Within r2SCAN, a neutral Ni vacancy in LaNiRhSn2 (P4/nmm) (30-atom cell) is found to have a mean outward NN displacement Δr around the defect of -0.031 Å and a maximum atomic displacement in the host lattice of 0.039 Å.
A neutral zirconium monovacancy (14-fold site) in intermetallic Zr3Ru4Ga (R-3m) (supercell size: 32 atoms) was studied in r2SCAN, where its mean outward NN displacement Δr around the defect equals -0.051 Å and its maximum atomic displacement in the host lattice equals 0.270 Å.